Computed values

With r2SCAN+rVV10, we obtain for the band of the antisymmetric C-H stretch of CH3 bonded to N (the 3rd highest in wavenumber of 3 such; one mode per cell) at the reacting site after the step SiMe3(NMe2) → SiMe3* + NMe2* on pristine β-Si3N4(0001) (cell covering 1.5 square nanometres) (remark: the product may have lower forms) a mean bond distance of the stretching bonds of 1.097 Å and a Cartesian interatomic force constant along the bond of 28.6 eV/Å².
With rev-vdW-DF2, we obtain for an ordered monolayer of the aminosilane C12H29NSi (O-H* + R-SiMe2(NMe2) → O-SiMe2R* + HNMe2, R = octyl) on Si(111), with one OH on each top Si atom (Γ = 2.61 molecules nm⁻², 1/cell) (remark: this kind of calculation missed its lab check; such tilts were far too large) an inclination of the molecular tails to the surface normal of 53 deg.
Calculations on a surface Cu atom (bonded to 9 Cu, and to I of the adsorbate; level with the adsorbate-free surface's top heavy atom; one of 8 alike) beside reacted InI3 (split into In (on Cu) and 3 × I (on Cu)) on clean Cu(111) (areal coverage of 1.14 per square nanometer) with r2SCAN+rVV10 (remark: other products may be lower) yield a shortest Cu–Cu bond length of 2.48 Å, a d_max(Cu–Cu) of 2.56 Å and a distance from surface Cu to the bonded I atom of the adsorbate of 2.70 Å.
Calculations on an Al atom (bonded to 3 Cl, and to 3 O of the surface) of intact adsorbed Al2Cl6 on hydroxylated α-Al2O3(0001), with 15.3 bridging OH per nm² (coverage 0.73 per nm²) with PBEsol ΔSCF on r2SCAN+rVV10 geometries (remark: its lab check passed, but had no case like this; partly dissociated, with a bond stretched by over 18%; its calibration, in a metal, may not carry over) yield a BE(Al 2p3/2) relative to E_vac of the surface prior to adsorption (single-line experimental calibration) of 78.77 eV.
With rev-vdW-DF2, we obtain for the reaction HMe-amd* → Me-amd* + H* on Al-terminated Ni2Al3(10-11) (HMe-amd: N,N'-dimethylacetamidine, Me-amd: N,N'-dimethylacetamidinate) a N-H bond length in the transition state (breaking bond) of 1.26 Å, a rigid-slab imaginary frequency at the first-order saddle point, given as a positive number of 1099 cm⁻¹, a net charge on the adsorbate at the saddle point (Bader partitioning) of -0.91 e and a change in forward activation energy on including zero-point energy of -0.17 eV.
With r2SCAN ΔSCF, we obtain for the Vac(Al)–Hf(Al) center in wurtzite aluminium nitride (P6_3mc) (charge -2, atom: N with 3 Al at 1.78 to 1.80 Å, 2.1 Å from the defect) (remark: such values missed their lab check) a N 1s core-level shift relative to the perfect crystal of -2.66 eV, an initial-state term of ΔEB(N 1s) (defective minus perfect crystal) of -2.57 eV and a core-hole screening component of the nitrogen 1s XPS chemical shift vs. the defect-free crystal of -0.09 eV.
Calculations on an ordered monolayer of the alcohol C10H5F17O (R-OH → RO* + ½ H2, R = 1H,1H,2H,2H-perfluorodecyl) on clean W(110) (Γ = 2.36 molecules nm⁻², 1/cell) with r2SCAN+rVV10 on rev-vdW-DF2 geometries (remark: not checked against measurements) yield an energy of reaction per attached molecule starting from the unfunctionalised substrate and the gas (negative if downhill) of -2.49 eV and a Φ_bare of 5.00 eV.
With r2SCAN+rVV10 on r2SCAN geometries, we obtain for Co interstitial in a-GeO2 (in charge state 0, mean value across supercells) (remark: not checked against measurements; a learned potential made the glass; charge or spin leaves the guest in some cells) a barrier for 10 Å migration out of its deepest site of 2.73 eV.
With rev-vdW-DF2, we obtain for the reaction Pt(CH3)2(cod)* → Pt(CH3)(cod)* + CH3* on Pt(111) (cod: 1,5-cyclooctadiene) (remark: this method missed its lab check; it probably has a faster way to split) an ETS − EIS, with the adsorbed reactant as initial state of 0.60 eV and a TS energy vs. gas-phase reactant of -1.50 eV.
With DFT (r2SCAN), we obtain for a Zn atom (bonded to 4 O; 2.90 Å from the defect) at an O vacancy with one H 2.5 Å away (charge -1; as H on metal; the missing O was bonded to 1 Ga and 2 Zn; the metals nearest to the vacant site are Zn at 1.3 Å, Ga at 1.7 Å, Ga at 2.8 Å, Zn at 2.9 Å and Zn at 3.4 Å) in amorphous In-Ga-Zn oxide (In:Ga:Zn = 1:3:6) (remark: such values missed their lab check; a learned potential made the glass; metals trap two of the electrons, and in HSE06 such forms are almost never as stable as charge +1) a ⁶⁷Zn quadrupole coupling C_Q (eQV_zz/h) of -20.1 MHz and an EFG asymmetry parameter η of 0.35.
With hybrid DFT (HSE06), we obtain for In adatom on freestanding monolayer 1T-HfSe2 (remark: such sites, shapes and spins missed their lab check) a net magnetic moment from spin at q = +1 of 0.0 Bohr magnetons, a nearest-neighbour In–Se distance in charge state +1 of 3.07 Å, a z(In) − z(outer atomic plane), charge state q = +1 of 2.17 Å and a Bader partial charge on the In atom, cell charge +1 of 0.76 e.
Calculations on the ligand-exchange reaction InCl3 + Al(N(CH3)2)3 → In(N(CH3)2)Cl2 + Al(N(CH3)2)2Cl in the gas phase with collision-limit rate theory on ωB97M-V//ωB97X-D3(BJ) (remark: not checked against measurements; no saddle was found, and the real rate may be far lower; the pair may be trapped as a complex) yield a decadic logarithm of an upper limit on the probability that a collision results in reaction at 100 °C in the high-pressure limit of -0.1, a decadic logarithm of an upper limit on the probability that a collision results in reaction at 200 °C in the high-pressure limit of -0.1, a decadic logarithm of an upper limit on the probability that a collision results in reaction at 300 °C in the high-pressure limit of -0.1 and a decadic logarithm of an upper limit on the probability that a collision results in reaction at 400 °C in the high-pressure limit of -0.1.
Calculations on the Vac(O)–Si(Hf) center in hafnium zirconate (Pc) (O position, neighbour shell 2 Hf + 2 Zr averaging 2.19 Å, spin moment 1 μB at q = +1, 0 μB at q = 0, metastable at q = 0) with HISS (remark: one charge is never the lowest (negative U)) yield a mass-weighted displacement ΔQ between charge states +1 and 0 of 2.30 amu^½ Å and a maximum atomic displacement between charge states +1 and 0 of 0.11 Å.
Calculations on the Li(i)–Ge(Si) center in alpha-quartz silicon(IV) oxide (P3_221) (energetically preferred configuration in each charge state) with DD-r2SCAN (remark: not checked against measurements) yield a lowest eigenvalue of the elastic dipole tensor in charge state -1, with the Fermi level at the VBM (positive for lattice expansion) of 1.3 eV, a middle eigenvalue of the elastic dipole tensor, charge state -1, EF at the valence band maximum (positive for lattice expansion) of 8.4 eV and a largest principal value of the elastic dipole tensor in charge state -1 with the Fermi level at the VBM (positive for lattice expansion) of 15.1 eV.
Calculations on gaseous GaCl3(NCMe) (name: (acetonitrile)trichlorogallium) with G0W0@ωB97X-D3(BJ)//ωB97X-D3(BJ) (remark: not checked against measurements) yield an ionisation energy of occupied level 2, counted from the highest, degenerate levels grouped of 11.2 eV, an ionisation energy of occupied level 3, counted from the highest, degenerate levels grouped of 11.5 eV, an ionisation energy of occupied level 4, counted from the highest, degenerate levels grouped of 12.6 eV, an ionisation energy of occupied level 5, counted from the highest, degenerate levels grouped of 14.3 eV, an ionisation energy of occupied level 6, counted from the highest, degenerate levels grouped of 14.7 eV and an ionisation energy of occupied level 7, counted from the highest, degenerate levels grouped of 17.7 eV.
With binary-encounter-Bethe (BEB) theory on G0W0 levels//ωB97X-D3(BJ), we obtain for gaseous ZnH(NiPr2) (name: (diisopropylamido)hydridozinc) (remark: not checked against measurements) an electron kinetic energy at the ionisation cross-section peak (E_peak) of 77 eV.